First-principles data

## F2RuS [C2/m]
r2SCAN+rVV10 results
cell volume per atom: 15.0 Å^3/atom

## PdS2Ti [P3m1]
r2SCAN+rVV10 results
cell volume per atom: 17.4 Å^3/atom